Calculated properties

RuTi3 (space group Fm-3m) / PET-OMat-S (machine-learned potential) / polycrystalline longitudinal sound velocity: 5.095 km/s / vt (polycrystal): 2.020 km/s / elastic Debye temperature θD: 272.5 K